Calculated properties

[DFT (r2SCAN)] SiO2 (P3121), α-quartz structure, in shear on (01-11) along [-12-1-3], other stresses relaxed (remark: the indices depend on the axes' setting, which may be turned 180° about c from the usual one): shortest Si-O neighbour distance at the first peak stress, neighbours taken from the unstrained lattice = 1.6 Å, longest Si-O distance among the unstrained crystal's neighbours, at the first peak of stress = 1.66 Å